First-principles data

When the reaction Ti(N(CH3)2)CpN* → Ti(N(CH3)2)(Cp)* + N* on N/Ti-terminated TiN(100) is calculated with RPBE//rev-vdW-DF2 (remark: this method puts whole depositions too far uphill), the reaction energy relative to isolated adsorbed species, without coadsorbate interactions is 2.56 eV.